DFT results

| formula | system | functional | remark | result |
|---|---|---|---|---|
| an isolated pair of neutral He and Al atoms | lowest electronic state found, positive if the Al end is positive | scalar-relativistic r2SCAN | - | dipole moment (0.05 Å apart) 0.06 D; dipole moment (0.07 Å apart) 0.17 D; dipole moment (0.1 Å apart) 0.21 D; dipole moment (0.125 Å apart) 0.12 D; dipole moment (0.15 Å apart) 0.02 D; dipole moment (0.2 Å apart) -0.10 D |
| OH adsorbed on Si(111)-(1×1)-H with monolayer H termination of the top Si atoms | molecular adsorption, coverage 0.87 nm⁻² | RPBE-D3//r2SCAN+rVV10 | not checked against measurements; a bond of the surface opens | adsorption energy (negative if bound) -2.01 eV |
| HCHO adsorbed on the Si-terminated C54 TiSi2(111) surface | - | rev-vdW-DF2 | - | zero-point energy change on adsorption 0.09 eV; net Bader charge on the adsorbate -1.32 e; work function change on adsorption (one adsorbate per 1.36 nm²) -0.21 eV; highest harmonic wavenumber of the adsorbate 3028 cm-1 |
| bare Pt(111) slab | one impact of a neutral 14.3 eV Xe atom, 45° off normal, 0 K slab, initial line of flight 1.61 and 1.20 Å from two Pt atoms of the top layer, depth z positive into the slab from the outermost host atom | r2SCAN molecular dynamics | one trajectory, not a mean | distance from the projectile to its nearest atom (at 1.3 fs) 4.44 Å; distance from the projectile to its nearest atom (at 16.5 fs) 3.91 Å; distance from the projectile to its nearest atom (at 30.6 fs) 3.37 Å; distance from the projectile to its nearest atom (at 44.7 fs) 2.87 Å; distance from the projectile to its nearest atom (at 59 fs) 2.46 Å; distance from the projectile to its nearest atom (at 73.9 fs) 2.24 Å |